First-principles data

TlAgPaTe₃ (Cmcm) / r2SCAN+rVV10 / energy above hull: 0.0 meV/atom / cohesive energy: 4.01 eV/atom / density: 8.01 g/cm³ / formation energy with spin-orbit coupling: -0.668 eV/atom